Relaxed structures from a DFT study of interstitial O at the Ga core of the 30° Shockley partial in GaAs (F-43m)

They can include metastable forms and reference structures, such as a clean host or a free molecule. Learned potentials proposed many of the starting structures, and made any amorphous part.

The defect in the dipole's cell (As288Ga288O, charge -2), relaxed in r2SCAN:
577
Lattice="21.4436 -19.6645 0.9696 20.3312 19.6645 -0.8532 0 0 16.0337" pbc="T T T"
As 12.493 9.4 -0.363
Ga 28.728 10.239 -0.276
As 17.194 6.128 -0.19
As 24.157 6.122 -0.15
Ga 19.513 6.939 -0.153
Ga 26.462 6.943 -0.2
As 19.49 9.395 -0.164
As 26.431 9.393 -0.204
Ga 14.826 10.21 -0.236
Ga 21.807 10.212 -0.155
As 14.851 12.674 -0.206
Ga 24.225 3.667 -0.092
As 21.812 12.667 -0.117
Ga 17.183 13.487 -0.129
Ga 24.125 13.491 -0.141
As 24.157 15.944 -0.065
Ga 15.154 0.391 0.036
As 17.24 15.945 -0.039
Ga 19.574 16.776 -0.011
As 12.892 -0.437 0.064
Ga 22.049 0.399 0.054
Ga 26.853 -2.857 0.228
Ga 12.952 -2.891 0.264
As 31.654 -3.627 0.37
Ga 10.729 -6.25 0.473
Ga 31.631 -6.1 0.483
As 10.716 -3.845 0.475
As 8.398 -6.995 0.609
Ga 6.13 -2.869 0.744
Ga 33.998 -2.84 0.85
As 6.211 -0.407 0.934
Ga 3.954 0.421 0.98
As 41.184 -0.423 1.117
Ga 38.902 0.415 1.176
As 4.225 2.876 1.214
As 34.194 -0.389 1.261
Ga 6.594 3.665 1.29
As 6.641 6.133 1.376
Ga 34.504 3.765 1.48
As 34.533 6.202 1.532
Ga 8.986 6.922 1.547
As 32.202 3.03 1.632
Ga 11.326 10.248 1.615
As 29.96 -0.529 1.689
As 11.414 2.793 1.673
As 13.686 6.12 1.714
Ga 29.916 6.995 1.687
As 29.897 9.434 1.703
Ga 13.727 3.656 1.785
Ga 27.689 3.668 1.848
As 27.631 6.128 1.792
Ga 16.011 6.938 1.799
As 15.999 9.398 1.781
As 22.964 9.39 1.844
Ga 18.324 10.212 1.837
Ga 25.274 10.208 1.81
As 25.268 12.656 1.845
As 9.512 -0.611 1.946
Ga 32.057 0.622 1.921
As 25.396 2.841 1.911
As 18.435 2.855 1.899
Ga 20.746 3.668 1.916
As 20.682 6.123 1.858
Ga 22.994 6.938 1.852
As 18.339 12.669 1.875
Ga 20.661 13.489 1.896
Ga 11.701 0.358 2.047
Ga 18.578 0.404 2.046
As 20.709 15.944 1.981
Ga 23.029 16.78 1.964
As 16.289 -0.418 2.074
As 23.258 -0.412 2.058
Ga 25.584 0.383 2.082
As 18.721 -16.785 2.214
Ga 21.04 -15.957 2.183
As 21.05 -3.681 2.185
Ga 16.401 -2.869 2.199
Ga 23.362 -2.862 2.195
As 21.106 -13.502 2.254
Ga 16.505 -12.659 2.309
Ga 23.429 -12.685 2.266
As 16.507 -10.212 2.332
As 23.449 -10.229 2.29
Ga 18.816 -9.399 2.289
Ga 25.774 -9.418 2.335
As 25.762 -6.962 2.304
As 18.794 -6.948 2.269
Ga 14.157 -6.148 2.337
Ga 21.105 -6.132 2.254
As 14.11 -3.7 2.273
As 28.029 -3.693 2.283
Ga 30.355 -2.883 2.272
Ga 28.085 -6.144 2.375
As 30.448 -10.262 2.479
Ga 11.882 -9.437 2.458
As 11.869 -7.004 2.478
As 32.788 -6.938 2.539
Ga 9.554 -2.962 2.462
Ga 7.24 -6.184 2.631
As 7.252 -3.751 2.699
Ga 35.129 -6.155 2.758
As 35.177 -3.693 2.849
Ga 37.53 -2.884 2.942
Ga 7.532 0.384 2.931
As 2.817 -0.42 2.974
Ga 0.541 0.419 3.034
As 37.732 -0.423 3.159
Ga 35.456 0.425 3.252
As 7.787 2.831 3.299
As 35.599 2.894 3.465
Ga 10.165 3.585 3.601
As 10.162 6.074 3.584
Ga 33.388 7.004 3.561
As 12.494 9.402 3.645
O 31.568 0.604 3.718
Ga 31.099 3.809 3.694
As 31.077 6.237 3.683
Ga 12.49 6.925 3.691
Ga 28.738 10.235 3.724
As 14.931 2.846 3.829
As 28.876 2.846 3.827
As 17.191 6.125 3.818
Ga 26.469 6.945 3.8
As 19.49 9.394 3.842
As 26.437 9.396 3.801
Ga 14.825 10.218 3.773
As 14.845 12.683 3.805
Ga 29.453 0.419 3.884
As 21.925 2.852 3.926
Ga 17.248 3.668 3.882
Ga 24.231 3.669 3.903
As 24.162 6.123 3.852
Ga 19.511 6.938 3.853
Ga 21.808 10.212 3.852
As 21.816 12.667 3.889
Ga 17.177 13.491 3.88
Ga 24.131 13.492 3.864
As 24.171 15.946 3.94
Ga 22.063 0.397 4.034
As 17.23 15.949 3.973
Ga 19.563 16.778 3.999
As 12.805 -0.441 4.109
As 19.765 -0.415 4.051
As 26.879 -0.344 4.059
Ga 15.094 0.395 4.056
As 22.183 -16.783 4.178
Ga 17.577 -15.953 4.235
Ga 24.52 -15.958 4.192
As 17.575 -3.686 4.204
As 24.558 -3.671 4.215
Ga 19.875 -2.866 4.175
Ga 26.866 -2.787 4.249
As 17.642 -13.495 4.3
As 24.587 -13.5 4.272
Ga 19.955 -12.678 4.267
Ga 26.924 -12.694 4.338
As 19.972 -10.221 4.291
Ga 15.351 -9.4 4.347
Ga 22.289 -9.403 4.29
As 15.328 -6.955 4.331
As 22.277 -6.947 4.267
Ga 17.63 -6.135 4.272
Ga 24.598 -6.127 4.293
Ga 12.942 -2.889 4.276
As 13.053 -10.229 4.438
As 26.951 -10.228 4.353
As 29.292 -6.936 4.407
As 31.628 -3.568 4.405
Ga 29.286 -9.412 4.457
Ga 10.698 -6.167 4.484
Ga 31.619 -6.059 4.5
As 10.662 -3.724 4.489
As 8.394 -6.99 4.614
Ga 6.159 -2.893 4.745
Ga 34.005 -2.849 4.854
As 6.308 -0.431 4.899
Ga 4.027 0.414 4.967
As 41.144 -0.42 5.133
Ga 38.857 0.418 5.2
As 4.24 2.873 5.216
As 34.363 -0.422 5.279
Ga 6.601 3.671 5.291
Ga 32.235 0.675 5.427
As 6.645 6.136 5.379
Ga 34.532 3.789 5.517
As 34.547 6.22 5.551
Ga 8.99 6.921 5.556
Ga 11.325 10.251 5.62
As 11.393 2.795 5.68
As 32.237 3.075 5.722
As 13.681 6.113 5.723
Ga 29.908 7.006 5.701
As 29.893 9.442 5.715
Ga 13.72 3.646 5.797
Ga 27.683 3.658 5.817
As 27.628 6.121 5.792
Ga 16.007 6.935 5.805
As 15.998 9.395 5.786
Ga 18.324 10.209 5.842
Ga 25.274 10.205 5.815
As 25.385 2.841 5.908
As 18.439 2.856 5.904
Ga 20.749 3.668 5.916
As 20.683 6.123 5.862
Ga 22.995 6.936 5.854
As 22.964 9.389 5.85
As 18.342 12.667 5.878
As 25.265 12.653 5.854
Ga 20.663 13.489 5.9
Ga 18.591 0.404 6.034
Ga 25.54 0.378 5.968
As 20.714 15.944 5.981
Ga 23.034 16.782 5.965
As 16.306 -0.42 6.054
As 23.227 -0.417 6.051
As 30.178 -0.414 6.147
Ga 11.587 0.361 6.086
As 18.713 -16.784 6.223
Ga 21.035 -15.957 6.192
As 21.045 -3.682 6.193
Ga 16.404 -2.871 6.198
Ga 23.356 -2.866 6.19
As 21.104 -13.5 6.264
Ga 23.428 -12.681 6.275
Ga 16.516 -12.648 6.322
As 16.511 -10.204 6.344
As 23.452 -10.223 6.298
Ga 18.819 -9.395 6.299
Ga 25.778 -9.411 6.344
As 25.772 -6.952 6.313
As 18.793 -6.946 6.28
Ga 14.16 -6.15 6.339
Ga 21.103 -6.133 6.262
As 14.114 -3.703 6.274
As 28.065 -3.667 6.286
Ga 11.881 -9.438 6.45
Ga 28.097 -6.124 6.384
Ga 30.397 -2.833 6.38
As 30.449 -10.263 6.488
As 11.87 -7.005 6.452
As 32.784 -6.934 6.544
Ga 7.238 -6.191 6.642
Ga 9.537 -2.969 6.557
As 7.239 -3.758 6.726
Ga 35.124 -6.149 6.774
As 35.165 -3.686 6.873
Ga 37.521 -2.881 6.958
As 9.57 -0.603 7.017
As 2.841 -0.417 6.951
Ga 0.563 0.419 7.014
Ga 7.394 0.398 6.962
As 37.71 -0.421 7.206
Ga 35.43 0.444 7.337
As 7.764 2.834 7.308
As 35.614 2.904 7.495
Ga 10.155 3.575 7.618
As 10.157 6.067 7.596
Ga 33.372 7.003 7.576
Ga 31.057 3.793 7.727
As 31.055 6.227 7.7
Ga 12.486 6.923 7.698
As 12.493 9.401 7.65
Ga 28.727 10.239 7.731
As 14.94 2.842 7.835
As 17.194 6.128 7.824
Ga 26.463 6.938 7.802
As 19.49 9.395 7.849
As 26.432 9.39 7.806
Ga 14.826 10.211 7.779
As 14.852 12.674 7.808
As 21.918 2.852 7.933
As 28.805 2.882 7.852
Ga 17.249 3.672 7.886
Ga 24.224 3.667 7.904
As 24.157 6.121 7.858
Ga 19.513 6.94 7.859
Ga 21.807 10.212 7.858
As 21.812 12.667 7.897
Ga 17.184 13.484 7.885
Ga 24.126 13.491 7.872
As 24.157 15.944 7.95
As 26.632 -0.42 8.045
Ga 15.153 0.39 8.047
Ga 22.047 0.399 8.036
Ga 28.901 0.432 8.001
As 17.244 15.94 7.972
Ga 19.577 16.775 8.003
As 12.891 -0.437 8.079
As 19.747 -0.415 8.06
As 22.188 -16.784 8.18
Ga 24.525 -15.96 8.195
As 17.566 -3.684 8.214
As 24.535 -3.687 8.22
Ga 19.867 -2.866 8.182
Ga 17.59 -15.952 8.254
As 17.644 -13.495 8.313
As 24.589 -13.502 8.276
Ga 19.956 -12.679 8.278
Ga 26.927 -12.699 8.346
As 19.972 -10.224 8.3
Ga 22.288 -9.408 8.299
As 15.318 -6.955 8.342
As 22.27 -6.954 8.275
Ga 17.623 -6.135 8.282
Ga 24.589 -6.14 8.3
Ga 12.951 -2.891 8.28
Ga 26.855 -2.864 8.252
As 13.036 -10.221 8.449
As 26.951 -10.233 8.361
Ga 15.342 -9.402 8.358
As 29.291 -6.942 8.417
As 31.649 -3.617 8.442
Ga 29.283 -9.415 8.466
Ga 10.729 -6.25 8.488
Ga 31.624 -6.092 8.523
As 10.715 -3.845 8.491
As 8.398 -6.994 8.621
Ga 6.13 -2.87 8.758
Ga 33.999 -2.811 8.88
As 6.211 -0.408 8.949
Ga 3.954 0.42 8.995
As 41.198 -0.426 9.129
Ga 38.922 0.414 9.189
As 4.225 2.876 9.23
As 34.153 -0.362 9.287
Ga 6.594 3.665 9.306
As 6.641 6.132 9.393
Ga 34.489 3.754 9.529
As 34.528 6.193 9.558
Ga 8.986 6.92 9.564
Ga 11.33 10.239 9.633
As 11.415 2.793 9.689
As 32.186 3.01 9.703
As 13.687 6.118 9.728
Ga 29.893 7.03 9.707
As 29.887 9.46 9.722
Ga 13.729 3.654 9.8
As 27.615 6.145 9.81
Ga 16.013 6.937 9.814
As 16.001 9.397 9.795
Ga 25.273 10.209 9.82
As 18.432 2.856 9.912
As 25.372 2.858 9.925
Ga 20.742 3.67 9.924
Ga 27.666 3.69 9.866
As 20.68 6.124 9.871
Ga 22.992 6.938 9.862
As 22.963 9.391 9.858
Ga 18.326 10.21 9.852
As 18.341 12.667 9.89
As 25.267 12.657 9.858
Ga 20.663 13.488 9.912
As 9.512 -0.61 9.962
As 30.031 -0.415 9.991
Ga 25.482 0.403 10.033
As 20.71 15.943 9.997
Ga 23.031 16.778 9.98
As 16.287 -0.418 10.086
As 23.193 -0.422 10.065
Ga 11.702 0.358 10.063
Ga 18.575 0.404 10.052
As 18.733 -16.787 10.233
Ga 21.047 -15.957 10.2
As 21.039 -3.687 10.2
Ga 16.4 -2.869 10.214
Ga 23.349 -2.872 10.202
As 21.109 -13.501 10.272
Ga 16.501 -12.663 10.33
Ga 23.432 -12.685 10.284
As 23.451 -10.228 10.307
Ga 18.813 -9.403 10.306
As 18.789 -6.952 10.286
As 25.766 -6.959 10.322
Ga 21.099 -6.138 10.27
As 14.109 -3.698 10.29
As 28.044 -3.683 10.302
Ga 30.362 -2.829 10.348
As 16.504 -10.216 10.35
Ga 25.777 -9.416 10.352
Ga 14.156 -6.146 10.353
Ga 28.091 -6.14 10.394
Ga 32.156 0.665 10.382
As 30.449 -10.265 10.496
Ga 11.879 -9.431 10.477
As 11.868 -6.999 10.496
Ga 9.554 -2.961 10.478
As 32.796 -6.95 10.557
Ga 7.24 -6.184 10.644
As 7.252 -3.75 10.714
Ga 35.134 -6.155 10.772
As 35.189 -3.695 10.86
Ga 7.532 0.383 10.947
Ga 37.545 -2.892 10.957
As 2.822 -0.421 10.991
Ga 0.546 0.418 11.052
As 37.775 -0.437 11.171
Ga 35.495 0.367 11.259
As 7.787 2.83 11.316
As 35.616 2.855 11.479
Ga 10.165 3.583 11.618
As 10.163 6.071 11.601
Ga 33.375 7.001 11.579
Ga 31.074 3.858 11.712
As 31.045 6.272 11.701
Ga 12.493 6.918 11.707
As 12.499 9.393 11.66
Ga 28.731 10.249 11.745
As 14.933 2.846 11.846
As 17.192 6.124 11.835
Ga 26.454 6.962 11.816
As 26.43 9.409 11.818
Ga 14.828 10.213 11.788
As 14.85 12.678 11.818
As 21.908 2.855 11.943
As 28.833 2.865 11.853
Ga 17.249 3.667 11.899
Ga 24.207 3.677 11.92
As 24.152 6.13 11.869
Ga 19.512 6.937 11.87
As 19.491 9.393 11.86
Ga 21.809 10.211 11.869
As 21.816 12.666 11.906
Ga 17.182 13.486 11.898
Ga 24.132 13.491 11.881
Ga 22.024 0.403 12.048
Ga 28.895 0.38 11.985
As 17.237 15.942 11.991
As 24.171 15.945 11.958
Ga 19.568 16.775 12.017
As 12.808 -0.439 12.126
As 19.74 -0.419 12.067
As 26.611 -0.419 12.069
Ga 15.098 0.395 12.073
As 22.188 -16.784 12.195
Ga 24.523 -15.959 12.21
As 17.569 -3.689 12.221
As 24.525 -3.693 12.232
Ga 19.868 -2.869 12.192
Ga 17.579 -15.962 12.251
As 17.641 -13.503 12.316
As 24.588 -13.501 12.289
Ga 19.954 -12.683 12.284
As 19.968 -10.227 12.308
Ga 22.284 -9.411 12.307
As 15.324 -6.957 12.348
As 22.266 -6.957 12.284
Ga 17.626 -6.138 12.289
Ga 24.586 -6.146 12.31
Ga 12.942 -2.887 12.293
Ga 26.839 -2.863 12.267
Ga 26.925 -12.695 12.355
As 26.952 -10.229 12.37
Ga 15.347 -9.403 12.364
As 29.296 -6.94 12.424
As 31.656 -3.594 12.418
As 13.047 -10.231 12.455
Ga 29.287 -9.416 12.474
Ga 10.697 -6.162 12.502
Ga 31.627 -6.079 12.517
As 10.662 -3.72 12.507
As 8.391 -6.979 12.633
Ga 6.159 -2.895 12.763
Ga 34.033 -2.85 12.868
As 6.308 -0.432 12.917
Ga 32.242 0.662 12.865
Ga 4.026 0.412 12.987
As 41.154 -0.424 13.153
Ga 38.87 0.414 13.219
As 4.24 2.872 13.235
As 34.358 -0.432 13.284
Ga 6.601 3.669 13.308
As 6.644 6.134 13.396
Ga 34.508 3.758 13.496
As 34.536 6.196 13.558
Ga 8.99 6.918 13.572
Ga 11.33 10.237 13.634
As 11.394 2.795 13.697
As 32.225 2.983 13.653
As 13.682 6.111 13.742
Ga 29.894 7.027 13.724
As 29.888 9.458 13.735
Ga 13.721 3.644 13.815
Ga 27.658 3.699 13.833
As 27.611 6.152 13.811
Ga 16.009 6.934 13.823
As 15.999 9.394 13.804
Ga 25.271 10.208 13.837
As 30.228 -0.357 13.926
As 18.437 2.856 13.925
As 25.365 2.861 13.928
Ga 20.746 3.669 13.942
As 20.682 6.123 13.884
Ga 22.994 6.937 13.878
As 22.962 9.39 13.87
Ga 18.325 10.208 13.861
As 18.342 12.666 13.899
As 25.264 12.655 13.874
Ga 20.664 13.488 13.919
Ga 25.435 0.406 14.04
As 20.714 15.943 14.002
Ga 23.034 16.781 13.984
As 16.305 -0.42 14.076
As 23.161 -0.426 14.072
Ga 11.588 0.361 14.104
Ga 18.59 0.405 14.061
As 18.72 -16.787 14.238
Ga 21.039 -15.958 14.209
As 21.034 -3.689 14.212
Ga 16.404 -2.871 14.217
Ga 23.342 -2.874 14.215
As 21.106 -13.501 14.28
Ga 16.505 -12.661 14.333
Ga 23.429 -12.681 14.293
As 23.453 -10.223 14.315
Ga 18.813 -9.402 14.316
As 18.787 -6.952 14.297
As 25.775 -6.95 14.33
Ga 21.097 -6.139 14.281
As 14.114 -3.702 14.292
As 28.068 -3.662 14.3
Ga 30.391 -2.79 14.329
As 16.505 -10.214 14.359
Ga 25.78 -9.411 14.361
Ga 14.159 -6.149 14.356
Ga 28.104 -6.125 14.399
As 30.45 -10.267 14.504
Ga 11.879 -9.434 14.467
As 11.869 -7.002 14.469
As 32.795 -6.954 14.552
Ga 9.537 -2.967 14.576
Ga 7.237 -6.189 14.664
As 7.239 -3.756 14.746
Ga 35.13 -6.158 14.788
As 35.178 -3.698 14.885
Ga 37.528 -2.883 14.974
As 9.572 -0.602 15.04
As 2.84 -0.418 14.972
Ga 0.561 0.417 15.038
Ga 7.395 0.397 14.98
As 37.705 -0.421 15.216
Ga 35.419 0.441 15.325
As 7.763 2.833 15.326
As 35.608 2.899 15.485
Ga 10.155 3.574 15.635
As 10.157 6.067 15.613
Ga 33.373 6.998 15.58
Ga 31.073 3.764 15.671
As 31.062 6.205 15.689
Ga 12.486 6.922 15.717
Ga 28.88 0.448 15.793
As 28.806 2.895 15.834
As 14.94 2.842 15.855
Ga 17.25 3.672 15.908
As 26.621 -0.412 16.024
As 21.92 2.852 15.959
As 19.748 -0.415 16.092
As 22.188 -16.785 16.2
Ga 24.524 -15.961 16.213
As 17.566 -3.685 16.233
As 24.534 -3.685 16.238
Ga 19.867 -2.866 16.206
Ga 17.586 -15.955 16.261
As 17.641 -13.498 16.325
As 24.588 -13.502 16.294
Ga 19.954 -12.68 16.292
As 19.97 -10.225 16.316
Ga 22.287 -9.408 16.315
As 22.27 -6.954 16.291
Ga 17.622 -6.136 16.3
Ga 24.589 -6.139 16.316
Ga 26.926 -12.7 16.362
As 26.951 -10.233 16.378
Ga 15.341 -9.405 16.372
As 15.318 -6.957 16.358
As 29.293 -6.942 16.432
As 13.036 -10.225 16.461
Ga 29.284 -9.416 16.48
